Sc3Ru2Ir, (10-10) film, about 8 Å thick ({211} on the underlying cubic axes), with Pt for the outermost Ir | PBEsol | average nearest-neighbor distance ⟨dNN⟩: 2.641 Å | vertical distance between the top and bottom atoms: 6.444 Å | first-neighbor distance from a substitutional site to the film's host atoms: 2.585 Å
CuAg₃ (P6̄m2), (112̄0) surface, d_slab = 8.4 Å | r2SCAN | average nearest-neighbor distance ⟨dNN⟩: 2.607 Å | height difference between the highest and lowest nuclei in the film: 7.111 Å | shortest interatomic distance d_min: 2.385 Å
SnLa (Cmcm), (001) surface, d_slab = 8.8 Å | r2SCAN | average nearest-neighbor distance ⟨dNN⟩: 3.102 Å | height difference between the highest and lowest nuclei in the film: 6.815 Å | shortest interatomic distance d_min: 2.903 Å
Mo₂Ti₃ (R3̄m), (0001) surface, d_slab = 18.3 Å | r2SCAN | average nearest-neighbor distance ⟨dNN⟩: 2.621 Å | height difference between the highest and lowest nuclei in the film: 17.09 Å | shortest interatomic distance d_min: 2.529 Å
Ir₂HfSc (P4/mmm), (110) surface, d_slab = 6.6 Å | r2SCAN | average nearest-neighbor distance ⟨dNN⟩: 2.747 Å | height difference between the highest and lowest nuclei in the film: 4.672 Å | shortest interatomic distance d_min: 2.668 Å
KNO2 (P21/c), (010) surface, 14.3 Å film | HSE06 | average nearest-neighbor distance ⟨dNN⟩: 1.619 Å | height difference between the highest and lowest nuclei in the film: 12.67 Å | shortest interatomic distance d_min: 1.238 Å
Ga₂STe₂ (Imm2), (100) surface, d_slab = 6.2 Å | HSE06 | average nearest-neighbor distance ⟨dNN⟩: 2.345 Å | height difference between the highest and lowest nuclei in the film: 5.817 Å | shortest interatomic distance d_min: 2.210 Å
VP (I41md), (110) surface, 13.3 Å film | r2SCAN | average nearest-neighbor distance ⟨dNN⟩: 2.336 Å | height difference between the highest and lowest nuclei in the film: 12.41 Å | shortest interatomic distance d_min: 2.236 Å